{"compound": "delafossite AuAlO₂", "space_group": "No. 166", "system": "(11-20) surface plane, slab thickness = 7.2 Å", "method": "DFT-PBEsol", "mean nearest-neighbour distance [Å]": 1.894, "slab thickness d between the centres of the outermost atoms [Å]": 5.893, "separation of the closest pair of atoms [Å]": 1.780}
{"compound": "TaMo₄", "space_group": "No. 69", "system": "(010) surface plane, slab thickness = 8.9 Å", "method": "DFT (LDA)", "mean nearest-neighbour distance [Å]": 2.664, "slab thickness d between the centres of the outermost atoms [Å]": 6.848, "separation of the closest pair of atoms [Å]": 2.643}
{"compound": "rutile HfO2", "space_group": "P42/mnm", "system": "(001) surface, 6.4 Å film", "method": "DFT-PBE", "mean nearest-neighbour distance [Å]": 1.958, "slab thickness d between the centres of the outermost atoms [Å]": 4.991, "separation of the closest pair of atoms [Å]": 1.935}
{"compound": "V₂WC₃", "space_group": "No. 190", "system": "(10-10) surface plane, slab thickness = 12.8 Å", "method": "DFT-PBEsol", "mean nearest-neighbour distance [Å]": 2.061, "slab thickness d between the centres of the outermost atoms [Å]": 11.16, "separation of the closest pair of atoms [Å]": 1.904}
{"compound": "anatase titanium dioxide", "system": "(110) surface plane, slab thickness = 4.0 Å", "method": "DFT-PBE", "mean nearest-neighbour distance [Å]": 1.838, "slab thickness d between the centres of the outermost atoms [Å]": 2.825, "separation of the closest pair of atoms [Å]": 1.797}
{"compound": "MgCuSn", "space_group": "F-43m", "system": "(110) surface, 4.4 Å film", "method": "DFT-PBE", "mean nearest-neighbour distance [Å]": 2.633, "slab thickness d between the centres of the outermost atoms [Å]": 2.203, "separation of the closest pair of atoms [Å]": 2.618}
{"compound": "rhombohedral boron nitride", "system": "2D sheet, number of layers: 4", "method": "rev-vdW-DF2", "mean nearest-neighbour distance [Å]": 1.451, "separation of the outermost nuclei along the surface normal [Å]": 9.797, "average interlayer spacing [Å]": 3.265}
{"compound": "ordered Mg₀.₂₅Cd₀.₇₅S₀.₅Se₀.₅", "space_group": "No. 8", "system": "(010) surface plane, slab thickness = 8.4 Å", "method": "DFT-PBEsol", "mean nearest-neighbour distance [Å]": 2.481, "slab thickness d between the centres of the outermost atoms [Å]": 6.998, "separation of the closest pair of atoms [Å]": 2.392}
{"compound": "BiSbSe₃", "space_group": "No. 8", "system": "2D sheet, 1-layer-thick film", "method": "PBE+D3(BJ)", "mean nearest-neighbour distance [Å]": 2.698, "separation of the outermost nuclei along the surface normal [Å]": 7.013, "cell parameter a [Å]": 3.970, "lattice constant b [Å]": 14.49}
{"compound": "C40 VSi2", "space_group": "P6422", "system": "(0001) surface, 8.4 Å film", "method": "DFT-PBEsol", "mean nearest-neighbour distance [Å]": 2.473, "slab thickness d between the centres of the outermost atoms [Å]": 6.444, "separation of the closest pair of atoms [Å]": 2.429}
{"compound": "HgSb₄", "space_group": "No. 14", "system": "(001) surface plane, slab thickness = 14.3 Å", "method": "DFT-PBE", "mean nearest-neighbour distance [Å]": 2.851, "slab thickness d between the centres of the outermost atoms [Å]": 12.04, "separation of the closest pair of atoms [Å]": 2.821}
{"compound": "MnCo", "space_group": "No. 187", "system": "(11-20) surface plane, slab thickness = 6.1 Å", "method": "DFT-PBEsol", "remark": "doubtful", "mean nearest-neighbour distance [Å]": 2.371, "slab thickness d between the centres of the outermost atoms [Å]": 5.065, "separation of the closest pair of atoms [Å]": 2.348}
{"compound": "strontium magnesium tungstate", "space_group": "No. 87", "system": "(100) surface plane, slab thickness = 11.3 Å", "method": "DFT-PBE", "mean nearest-neighbour distance [Å]": 2.018, "slab thickness d between the centres of the outermost atoms [Å]": 11.14, "separation of the closest pair of atoms [Å]": 1.803}
{"compound": "CdCl2-type nickel chloride", "space_group": "No. 166", "system": "2D sheet, number of layers: 3", "method": "PBE+D3(BJ)", "mean nearest-neighbour distance [Å]": 2.386, "separation of the outermost nuclei along the surface normal [Å]": 14.11, "average interlayer spacing [Å]": 5.740}
{"compound": "ordered InAs₀.₇₅Sb₀.₂₅", "space_group": "No. 156", "system": "(11-20) surface plane, slab thickness = 4.4 Å", "method": "DFT-PBE", "mean nearest-neighbour distance [Å]": 2.648, "slab thickness d between the centres of the outermost atoms [Å]": 3.181, "separation of the closest pair of atoms [Å]": 2.620}
{"compound": "CdGePAs", "space_group": "No. 160", "system": "(11-20) surface plane, slab thickness = 6.1 Å", "method": "DFT-PBEsol", "mean nearest-neighbour distance [Å]": 2.411, "slab thickness d between the centres of the outermost atoms [Å]": 4.951, "separation of the closest pair of atoms [Å]": 2.326}